Calculated properties

| formula | symmetry | method | remark | energy of mixing ΔE_mix (reference states: SrCaSn and SrCaSi, both in space group P6̄2m) [meV per atom] |
|---|---|---|---|---|
| Sr₃Ca₃Sn₂Si | P6̄2c | vdW-DF-C09 | doubtful: it includes the strain energy of another functional's geometry | 5.812 |